Simulation summary

Within rev-vdW-DF2, Pt5 cluster adsorbed on the clean (-111) surface of monoclinic HfO₂ (lowest total energy among the structures sampled, no cluster-surface reaction) (remark: the same calculation in r2SCAN+rVV10 missed its lab check) is found to have an energy per atom relative to the bulk metal of 1.56 eV and an E_frag (3 + 2 atoms, fragments adsorbed) of 2.14 eV. Within r²SCAN, an O atom (bonded to 1 In, 1 Ga and 2 Zn; 3.18 Å from the defect) at an O vacancy (charge 0; the missing O was bonded to 1 Ga and 2 Zn; nearest metals Ga at 1.5 Å, Zn at 1.5 Å, Zn at 2.2 Å, Ga at 3.2 Å and Ga at 3.6 Å) in amorphous InGaZnO₄ (remark: such values missed their lab check; a learned potential made the glass) is found to have a ¹⁷O NMR quadrupolar coupling parameter C_Q of 2.68 MHz and an EFG asymmetry parameter η of 0.43. Within harmonic transition-state theory on r2SCAN+rVV10//rev-vdW-DF2, the reaction MoCp(CO)2(NO)* + O* → Mo(cyclo[CCHCHCHCH])(CO)2(NO)* + OH* on Mo(110) (remark: the same calculation in rev-vdW-DF2 missed its lab check on barriers; a ligand is bound by another atom than usual; a much lower path may exist; further bonds break past the saddle) is found to have a lg(k_rev/s⁻¹) at 300 °C, site-normalised, unit coverages of -3.0. substitutional Ru at a site 3.7 Å below the Cu(110) surface was studied in rev-vdW-DF2, where its signed vertical distance of Ru above the clean slab's top atoms equals -3.73 angstrom, its off-site relaxation distance of ruthenium equals 0.01 angstrom, its Ru–Cu NN distance equals 2.57 angstrom, its Bader charge of the ruthenium atom equals -0.21 e and its maximum host-atom displacement equals 0.05 angstrom.